Computed values

Crystal & Case & Theory & Remark & Binding energy offset of the aluminum 2p3/2 photoemission peak from the substrate's own peak [eV] & ΔBE_initial(Al 2p3/2) vs. substrate peak [eV] & Final-state (screening) contribution to the Al 2p3/2 binding energy shift from the substrate line [eV] \\
\hline
amorphous Al2O3 with 7.2 F per nm² & surface Al atom (bonded to 5 O, and to F of the adsorbate; 5.5 Å below the adsorbate-free surface's top heavy atom) beside reacted HF (split into F (on Al) and H (on O)), coverage 0.90 per nm² & r2SCAN ΔSCF on r2SCAN+rVV10 geometries & its lab check passed, but had no case like this; one small patch, and a learned potential made the glass; the surface is metastable, as it has a lower form; other products may be lower & 0.03 & 0.05 & -0.02 \\